Computed values

r2SCAN+rVV10 run on Cs2Li4BiAs [Pmm2] finished: energy spacing of the two uppermost valence bands = 0.45 eV
r²SCAN run on tetragonal AuBa2Sn [P4/mmm, tetragonal] finished: plasma frequency ω_p = 4.00 eV, root-mean-square Fermi velocity = 6.08 ×10⁵ m/s, ρ_0λ product = 19.9 ×10⁻¹⁶ Ω m², min. plasma freq. = 2.40 eV, maximum plasma frequency = 4.59 eV, figure of merit ρλ along the optimal transport axis = 15.3 ×10⁻¹⁶ Ω m²
r2SCAN+rVV10 run on RbAm2Cl6 [P-31m] finished: total magnetic moment per atom = 1.44 μB per atom
r²SCAN run on tetragonal AlPdSc2 [P4/mmm, tetragonal] finished: 3d-projected local density of states at the Fermi level per eV per scandium atom = 0.45, 4d-projected local density of states at the Fermi level per eV per palladium atom = 0.21, 3p-projected local density of states at the Fermi level per eV per aluminum atom = 0.25
r²SCAN run on monoclinic Ag2CrO5 [C2/c, monoclinic] finished: chromium electric field gradient (V_zz) = -1.14 ×10²¹ V/m², electric field gradient asymmetry η at the chromium nucleus = 0.58, absolute value of eQV_zz/h at the chromium nucleus = 4.15 MHz, highest nuclear quadrupole resonance frequency of chromium = 2.19 MHz
r²SCAN run on trigonal BiMgO6Ru [P-31c, trigonal] finished: ΔE_f = -1.39 eV/atom
r2SCAN+rVV10 run on trigonal Cl6MgNaSc [P-31c, trigonal] finished: elastic constant C11 = 58.9 GPa, elastic constant C12 = 24.9 GPa, elastic constant C13 = 15.9 GPa, elastic constant C33 = 34.2 GPa, elastic constant C44 = 12.5 GPa, elastic constant C15 = 3.4 GPa
r²SCAN run on hexagonal AlC2Hf4Zn [P-6m2, hexagonal] finished: ρλ figure of merit along the worst transport axis = 61.7 ×10⁻¹⁶ Ω m²
r²SCAN run on Mg2IrAg2 [I4/mmm] finished: ρλ figure of merit along the worst transport axis = 13.0 ×10⁻¹⁶ Ω m²
r2SCAN+rVV10 run on U3HfSb5 [P63/mcm] finished: hafnium electric field gradient (V_zz) = -18.7 ×10²¹ V/m², electric field gradient asymmetry η at the hafnium nucleus = 0.01, absolute value of eQV_zz/h at the hafnium nucleus = 1520 MHz, highest nuclear quadrupole resonance frequency of hafnium = 326 MHz
r²SCAN run on TiV5W4 [P4/mmm] finished: nearest-neighbour V–W distance = 2.62 Å, nearest-neighbour Ti–V distance = 2.74 Å
r2SCAN+rVV10 run on monoclinic As3La6PS2 [C2/m, monoclinic] finished: unscreened Drude plasma energy = 3.68 eV, lowest of the three principal unscreened plasma energies = 3.62 eV, position of the lowest plasmon resonance = 1.22 eV, width of the transparent region above the plasmon frequency = 0.40 eV, solar absorptance at zero transmittance = 64 %, visible transmittance T_vis at a film thickness of 10 nm = 54 %
r2SCAN+U run on cubic Br6Fr2LiPu [Fm-3m, cubic] finished: Pu spin moment magnitude (with SOC) = 4.63 Bohr magnetons, total spin mag. moment incl. SO coupling = 4.85 μB per formula unit
r²SCAN run on Cr3Ru [P4/mmm] finished: L* = 81, CIE 1976 a* coordinate = 0.00, CIELAB b* = -2, colour coordinate C* (CIELAB) = 2
r2SCAN+U run on orthorhombic CdCoO4Pb [Imma, orthorhombic] finished: nearest-neighbour Co–O distance = 2.13 Å, nearest-neighbour Pb–O distance = 2.15 Å, nearest-neighbour Cd–O distance = 2.19 Å
r2SCAN+rVV10 run on triclinic As2Br2Hg3 [P-1, triclinic] finished: convex hull distance ΔE_hull = 26 meV per atom, atomisation energy per atom = 1.90 eV/atom, crystallographic density D_x = 7.88 g cm⁻³, formation energy per atom including spin-orbit coupling = -0.284 eV/atom
r²SCAN run on monoclinic GaGeZr2 [P21/m, monoclinic] finished: modulus of rigidity = 81.9 GPa, elastic modulus = 203 GPa, negative ratio of transverse to axial strain = 0.24, crystallographic density D_x = 7.12 g cm⁻³, hydrostatic bulk modulus = 129 GPa, A_U = 0.77
r²SCAN run on Ta4VRu5 [P4/mmm] finished: Ta 5d orbital occupancy per atom = 3.8, tantalum 5d band centre (filled states only, Fermi level at zero) = -3.26 eV, V 3d orbital occupancy per atom = 3.7, vanadium 3d band centre (filled states only, Fermi level at zero) = -2.93 eV, Ru 4d orbital occupancy per atom = 7.3, ruthenium 4d band centre (filled states only, Fermi level at zero) = -3.32 eV
r2SCAN+rVV10 run on C15H8Br2O3 [P-1] finished: nearest-neighbour H–O distance = 1.00 Å, nearest-neighbour C–H distance = 1.08 Å, nearest-neighbour C–O distance = 1.26 Å, closest C–C contact distance = 1.38 Å, nearest-neighbour C–Br distance = 1.90 Å
r2SCAN+rVV10 run on monoclinic Cs2I6K3Tl [C2/m, monoclinic] finished: cesium electric field gradient (V_zz) = -2.12 ×10²¹ V/m², electric field gradient asymmetry η at the cesium nucleus = 0.63, absolute value of eQV_zz/h at the cesium nucleus = 0.176 MHz, highest nuclear quadrupole resonance frequency of cesium = 0.036 MHz, thallium electric field gradient (V_zz) = -1.80 ×10²¹ V/m², electric field gradient asymmetry η at the thallium nucleus = 0.91
r²SCAN run on orthorhombic Au6ScZn6 [Immm, orthorhombic] finished: DOS at E_F = 0.34 per eV per atom
r2SCAN+rVV10 run on TiS2 [P63mc] finished: effective mass of conduction electrons within the a–b plane = 0.56 m0, electron effective mass along the c axis = 17 m0; vs observed: TiS2 (C6 (CdI2 type), P-3m1): electron mass 1.5 m_e (9e+20 carriers per cm³, 298 K, n-type, slightly Ti-rich); TiS2 (C6, P-3m1): electron mass 1.5 m_e (single crystal, 9e+20 carriers per cm³, 298 K, n-type, Ti-rich)
r²SCAN run on hexagonal ClCo2La2 [P-6m2, hexagonal] finished: spectral position of the reflectivity minimum = 700 nm, dip reflectivity R_dip = 35 %
HSE06 run on orthorhombic AlP3Si [Pnma, orthorhombic] finished: calculated bandgap energy = 0.87 eV
r2SCAN+rVV10 run on monoclinic AlPSe [P21/m, monoclinic] finished: nearest-neighbour Al–P distance = 2.33 Å, nearest-neighbour Al–Se distance = 2.41 Å
r²SCAN run on orthorhombic AgAl3Sc2 [Fmmm, orthorhombic] finished: average atomic basin volume of scandium from Bader analysis = 12.2 Å^3, average atomic basin volume of silver from Bader analysis = 27.6 Å^3, average atomic basin volume of aluminum from Bader analysis = 19.8 Å^3
r2SCAN+rVV10 run on orthorhombic C4H14GaN [Pnma, orthorhombic] finished: ⟨q_Bader⟩(N) = -1.15 e, ⟨q_Bader⟩(H) = -0.02 e, ⟨q_Bader⟩(Ga) = 1.19 e, ⟨q_Bader⟩(C) = 0.06 e
r2SCAN+rVV10 run on K2Zn2MnTe4 [C2/m] finished: potassium electric field gradient (V_zz) = -0.34 ×10²¹ V/m², electric field gradient asymmetry η at the potassium nucleus = 0.21, absolute value of eQV_zz/h at the potassium nucleus = 0.503 MHz, highest nuclear quadrupole resonance frequency of potassium = 0.253 MHz, zinc electric field gradient (V_zz) = -2.72 ×10²¹ V/m², electric field gradient asymmetry η at the zinc nucleus = 0.29
r²SCAN run on CaNi2Pt3 [P6/mmm] finished: Ni spin moment magnitude (with SOC) = 0.48 Bohr magnetons
r²SCAN run on Ti3FeB7 [Cmcm] finished: DOS at E_F = 0.33 per eV per atom
r²SCAN run on tetragonal Ag2CuSb [P4/mmm, tetragonal] finished: plasma frequency ω_p = 7.25 eV, root-mean-square Fermi velocity = 11.4 ×10⁵ m/s, ρ_0λ product = 10.9 ×10⁻¹⁶ Ω m², min. plasma freq. = 7.07 eV, maximum plasma frequency = 7.33 eV, figure of merit ρλ along the optimal transport axis = 10.6 ×10⁻¹⁶ Ω m²
r2SCAN shifted to the HSE06 gap run on orthorhombic Al2Ba2O5 [Imma, orthorhombic] finished: index of refraction along a at a wavelength of 589 nm = 1.90, refractive index along the b axis at 589 nm = 1.93, n_c(589 nm) = 1.91